a single Mo adatom on Cu(110) under 1.5% of biaxial compression | transition-state theory on PBEsol with r2SCAN+rVV10's prefactor (remark: not checked against measurements; the adatom is metastable, as it's lower once it enters or rearranges the surface; functionals disagree on its spin) | surface-diffusion hop rate per path, lowest-barrier direction, 25 °C: 1.7e+09 s⁻¹ | surface-diffusion hop rate per path, lowest-barrier direction, 100 °C: 6.6e+09 s⁻¹ | surface-diffusion hop rate per path, lowest-barrier direction, 250 °C: 3.2e+10 s⁻¹ | surface-diffusion hop rate per path, lowest-barrier direction, 400 °C: 7.5e+10 s⁻¹